According to DFT-PBEsol, CsPbInBrCl5 (P1) has an average distance between each Br atom and its closest neighbour of 2.686 Å.